binary-encounter-Bethe (BEB) theory on G0W0 levels//ωB97X-D3(BJ) gives gaseous BCl2Br (name: bromodichloroborane) (remark: not checked against measurements) a peak position of the electron-impact ionization cross section of 67 eV. binary-encounter-Bethe (BEB) theory on G0W0 levels//ωB97X-D3(BJ) gives gaseous SiHF2 (name: difluorosilyl radical) (remark: not checked against measurements) a peak position of the electron-impact ionization cross section of 95 eV.